DFT results

(101) surface of α-cristobalite SiO$_{2}$ with 4.9 Q³ silanols per nm², reaction O-Zr(NEtMe)3* → O-ZrH(NEtMe)2* + MeN=CHMe (β-hydride elimination; following O-H* + Zr(NEtMe)4 → O-Zr(NEtMe)3* + HNEtMe; the grafted Zr is bonded to one O and one OH of the surface), in-plane supercell area of 1.63 nm² | RPBE//r2SCAN+rVV10 (remark: not checked against measurements) | activation barrier 1.47 eV | reverse barrier (from the adsorbed products) 0.49 eV | overall barrier (largest rise from any state to a later one, desorption included) 1.47 eV